Formula; Space group; Case; lab value; Method; Remark; Result
NbNiO4; C2/m; -; -; r2SCAN; -; "elongation of the Wulff shape 1.02; flatness of the equilibrium crystal habit 1.11; Wulff area ratio A_{hkl}/A_total for the dominant form 34 %; mean specific surface energy of the Wulff polyhedron 0.793 J/m^2; 5 nm particle formation energy -1.994 eV atom⁻¹; Wulff crystal sphericity 0.87"
TiNbSi; Fmmm; -; -; r2SCAN; -; total magnetic moment per atom 0.00 Bohr magnetons per atom
GaAl3P4; P-43m; -; -; HSE06; -; formation enthalpy -0.68 eV atom⁻¹
Mg16P16RhSr7; Cm; -; -; PBEsol; -; bulk modulus B0 54 GPa
Ag6BaGa2; P4/mmm; -; -; r2SCAN; -; total magnetic moment per atom 0.00 Bohr magnetons per atom
CuTeTl (102); P21/m; -; -; r2SCAN+rVV10; -; γ_surf 0.31 J/m^2
NaBS2; R-3c; -; -; r2SCAN; -; total magnetic moment per atom 0.00 Bohr magnetons per atom
K4U3O10; I4/mmm; -; -; r2SCAN; -; calculated electronic band gap 0.00 eV
InS3Sc; Cmc21; -; -; optB86b-vdW; -; "crystal density 3.66 g/cc; E_compound − E_competing phases 51 meV atom⁻¹"
MoZn7 (110); Fm-3m; -; -; PBEsol; -; γ_surf 1.48 J/m^2
wurtz-stannite Ag2CdS4Si; -; interstitial Al atom; -; the study of a defect (r2SCAN, against HSE06's band edges); -; "formation energy of the defect with the Fermi level at mid-gap, under growth conditions that favour it 3.79 eV; midgap interstitial formation energy E_form relative to the elemental phase 1.47 eV"
As32Be16Si15Sn; I-4; -; -; r2SCANh; -; "calculated SOC-corrected band gap 1.67 eV; crystal density 4.20 g/cc; E_compound − E_competing phases 4 meV atom⁻¹"
YHO; R-3m; -; -; vdW-DF3-opt2; -; calculated Eg (direct) 3.67 eV
AsSbSe3; Pnma; -; -; r2SCAN; -; volume 26.9 Å³ per atom
CaIn3La2; P-3m1; -; -; r2SCAN+rVV10; -; formation enthalpy -0.62 eV atom⁻¹
Ir2NdZn9; I41/amd; -; -; r2SCAN; -; volume 15.7 Å³ per atom
Bi2CaO6; P-31m; -; -; r2SCAN; no self-trapped carrier was found; "energy gain on self-trapping of an excess electron 0.00 eV; EST (electron localised on a metal or metalloid) 0.00 eV"
HgO4W; C2/c; -; density = 9.212 g/cm³ (monoclinic); r2SCAN+rVV10; -; "crystal density 9.31 g/cc; E_compound − E_competing phases -35 meV atom⁻¹; atomisation energy per atom 5.16 eV atom⁻¹"
Ba2CrMoO6; Fm-3m; -; -; r2SCAN; -; volume 12.8 Å³ per atom
Ga8O24SbV7; C2/m; -; -; r2SCAN+U; -; volume 10.6 Å³ per atom
Br8CdK6; Fm-3m; -; -; r2SCAN0; -; r²SCAN0 energy gap Eg 5.73 eV
Fe3NbNi2O24P6; R3; -; -; r2SCAN+U; the magnetic order is undecided; "largest local moment 4.02 μB; net magnetization 0.03 T; FM stabilisation energy against the most favourable competing order -10 meV per magnetic atom"
CdInZr2; P4/mmm; -; -; r2SCAN; -; "shear modulus G 42 GPa; elastic modulus 111 GPa"
tohdite (Al5HO8); -; (10-10) facet; -; r2SCAN; -; "CO adsorption energy (r2SCAN) -0.45 eV; N2 adsorption energy (r2SCAN) -0.12 eV; adsorption energy of CO relative to that of N2 at the r²SCAN level -0.33 eV"